Computed values

clean Mo(110), surface Mo atom (bonded to 10 Mo, and to N of the adsorbate; 0.1 Å above the adsorbate-free surface's top heavy atom; one of 5 alike) beside reacted W(NtBu)2(NMe2)2 (split into C10H24N3W (on Mo) and C2H6N (on Mo)), adsorbed at a surface density of 0.65 × 10¹⁴ per cm² by r2SCAN+rVV10 (remark: other products may be lower) => shortest bond length Mo-Mo 2.67 Å, longest bond length Mo-Mo 3.23 Å, bond length Mo-N (to the adsorbate) 2.34 Å